Simulation summary

compound & symmetry & theory & DOS near E$_{F}$ (about ±0.2 eV) [states/eV per atom] & spin polarization around the Fermi energy [%] & maximum spin magnetic moment on a single atom [Bohr magnetons] \\
\hline
NbReS$_{4}$ & No. 187 & r2SCAN+rVV10 & 0.549 & 21.07 & 0.554 \\
V$_{3}$Fe$_{3}$Ga$_{2}$C$_{2}$ & No. 115 & RPBE & 0.862 & -29.60 & 1.882 \\